Li2CN2 [I4/mmm] | GGA-PBEsol | lattice constant a 3.661 Å | lattice constant c 8.696 Å | density 1.536 g/cm³ | mean distance to the nearest neighbour 1.564 Å [experimental value: a = 3.69, c = 8.67 Å (tetragonal), density 1.51 g/cm³ (tetragonal)]